PtS2 in R-3m / r2SCAN and r2SCAN+rVV10 / εs 13.9
Ca4TeSe3 in P2/c / r2SCAN and r2SCAN+rVV10 / εs 11.3
Ti2V2O7 in P1 / r2SCAN+U and HSE06 / εs 14.4
CuCrF6 in R-3 / r2SCAN+U and HSE06 / εs 8.1
Cs2LiVS4 in Fddd / r2SCAN and r2SCAN+rVV10 / εs 6.3
MnAsO4·H2O in C2/c / r2SCAN+U and HSE06 / εs 7.4
CsCrF4 in P-62m / r2SCAN+U and HSE06 / εs 6.1
La3MgAlSe7 in P6_3 / r2SCAN and r2SCAN+rVV10 / εs 16.7